r2SCAN+rVV10 gives the Pd_n cluster (n = 3) adsorbed on a 1T-phase HfS₂ monolayer (most favorable adsorption geometry found, cluster unreacted with the surface) (remark: this method missed its lab check; this method wrongly makes the bulk metal magnetic) an E_form per atom (vs. bulk metal) of 0.95 eV. r2SCAN+rVV10 gives Ru_5/m-HfO₂(-111) with 2.3 terminal OH/nm² and 2.3 bridging OH/nm² (most favorable adsorption geometry found, cluster unreacted with the surface) (remark: this method missed its lab check; rests on an intact structure that is metastable against reacting with the surface) an E_form per atom (vs. bulk metal) of 2.67 eV, a cohesive energy per atom of the adsorbed cluster, including its bonding to the surface, vs. free atoms (positive = bound) of 4.00 eV and a fragmentation energy into adsorbed clusters of 3 and 2 atoms of 3.44 eV. RPBE predicts that a cluster of 2 Pd atoms on the bare RuO₂(110) surface (most favorable adsorption geometry found, cluster unreacted with the surface) (remark: the same calculation in r2SCAN+rVV10 missed its lab check; the slab's magnetism may be an artefact; this method wrongly makes the bulk metal magnetic) has an E_form per atom (vs. bulk metal) of 1.25 eV. r2SCAN+rVV10 predicts that a 2-atom tantalum cluster supported on bare β-Si₃N₄(0001) (most favorable adsorption geometry found, cluster unreacted with the surface) (remark: this method missed its lab check; the surface is metastable, as it has a lower form; the flat form isn't level) has an E_form per atom (vs. bulk metal) of 0.66 eV and a cohesive energy per atom of the adsorbed cluster, including its bonding to the surface, vs. free atoms (positive = bound) of 7.64 eV. RPBE predicts that a cluster of 4 Pd atoms on the bare NiAl(110) surface (most favorable adsorption geometry found, cluster unreacted with the surface) (remark: the same calculation in r2SCAN+rVV10 missed its lab check; a larger cell may hold a lower, longer shape; this method wrongly makes the bulk metal magnetic) has an E_form per atom (vs. bulk metal) of -0.18 eV. rev-vdW-DF2 predicts that iridium cluster (n = 3) on a bare monoclinic-phase WO₃(001) substrate (most favorable adsorption geometry found, cluster unreacted with the surface) (remark: the same calculation in r2SCAN+rVV10 missed its lab check) has an E_form per atom (vs. bulk metal) of 2.96 eV and a cohesive energy per atom of the adsorbed cluster, including its bonding to the surface, vs. free atoms (positive = bound) of 4.75 eV. rev-vdW-DF2 gives a 2-atom Pd cluster on Si(111), with one CH3 on each top Si atom (lowest form found, unreacted with the surface) (remark: the same calculation in r2SCAN+rVV10 missed its lab check; an atom lies within the surface; the lowest form lies wholly beneath the top layer; a much lower form may have been missed; rests on an intact structure that is metastable against reacting with the surface; a lower structure may have been missed; the heaped form may be barely stable, or a saddle; the flat form isn't level) an E_form per atom (vs. bulk metal) of 0.91 eV and a cohesive energy per atom of the adsorbed cluster, including its bonding to the surface, vs. free atoms (positive = bound) of 3.11 eV. r2SCAN+rVV10 predicts that a 6-atom Nb cluster on a free monolayer of MoS2, with one top S in 16 missing (lowest form found, unreacted with the surface) (remark: this method missed its lab check; rests on an intact structure that is metastable against reacting with the surface) has an E_form per atom (vs. bulk metal) of 1.75 eV and a cohesive energy per atom of the adsorbed cluster, including its bonding to the surface, vs. free atoms (positive = bound) of 5.01 eV. DFT (PBEsol) gives a 6-atom Al cluster on TiN(111) capped by 1 ML F occupying the N sites of the following layer (most favorable adsorption geometry found, cluster unreacted with the surface) (remark: the same calculation in r2SCAN+rVV10 missed its lab check; rests on an intact structure that is metastable against reacting with the surface; an idealized termination) an E_form per atom (vs. bulk metal) of 1.59 eV, a cohesive energy per atom of the adsorbed cluster, including its bonding to the surface, vs. free atoms (positive = bound) of 2.22 eV, a fragmentation energy into adsorbed clusters of 4 and 2 atoms of 3.62 eV and a fragmentation energy into adsorbed clusters of 3 and 3 atoms of 3.66 eV. DFT (PBEsol) predicts that the Au_n cluster (n = 5) adsorbed on a 1T-phase SnS₂ monolayer (most favorable adsorption geometry found, cluster unreacted with the surface) (remark: the same calculation in r2SCAN+rVV10 missed its lab check) has an E_form per atom (vs. bulk metal) of 1.14 eV, a cohesive energy per atom of the adsorbed cluster, including its bonding to the surface, vs. free atoms (positive = bound) of 2.60 eV and a fragmentation energy into adsorbed clusters of 3 and 2 atoms of 1.24 eV. rev-vdW-DF2 predicts that a 4-atom niobium nucleus on the surface of monolayer MoTe₂ (most favorable adsorption geometry found, cluster unreacted with the surface) (remark: the same calculation in r2SCAN+rVV10 missed its lab check) has an E_form per atom (vs. bulk metal) of 2.77 eV.